{"compound": "α-cristobalite SiO2(101) with 4.9 single silanols per nm²", "system": "band of the Mo-Cl stretch of Cl bonded to Mo (mixed with the Mo-S stretch of SH bonded to Mo; one mode per cell) at the reacting site after the step O-MoOCl3* + H2S → O-MoOCl2(SH)* + HCl (earlier: MoOCl4 binds at O-H and loses Cl as HCl), 1.6 nm² cell", "method": "rev-vdW-DF2", "remark": "the product may have lower forms", "average length of the bonds undergoing the stretching vibration [Å]": 2.344}
{"compound": "hydroxylated monoclinic HfO2(-111), with 2.3 terminal OH and 2.3 bridging OH per nm²", "system": "band of the C-H stretch of CH2 bonded to Al and C (the higher in wavenumber of 2 such; one mode per cell) at the reacting site after the step O-H* + AlEt3 → O-AlEt2* + C2H6, 1.3 nm² cell", "method": "rev-vdW-DF2", "remark": "the product may have lower forms", "average length of the bonds undergoing the stretching vibration [Å]": 1.109}
{"compound": "(2×2)-O/Ru(0001), 0.25 ML in hcp hollow sites", "system": "band of the antisymmetric Ru-O stretch of O bonded to four Ru (the higher in wavenumber of 2 such; one mode per cell) at the reacting site after the step RuCp2 → Ru(C5H5)* + C5H5*, 1.0 nm² surface cell", "method": "rev-vdW-DF2", "remark": "another conformer than in r2SCAN+rVV10; the product may have lower forms", "average length of the bonds undergoing the stretching vibration [Å]": 2.037}
{"compound": "Si(100)-(2×1), with one H on each dimer atom", "system": "band of the antisymmetric Si-C stretch of CH3 bonded to Si (mixed with the rock of CH3 bonded to Si; one mode per cell) at the reacting site after the step Si-H* + SiMe3Cl → Si-SiMe3* + HCl, 1.2 nm² cell", "method": "PBEsol", "remark": "the product may have lower forms", "average length of the bonds undergoing the stretching vibration [Å]": 1.878}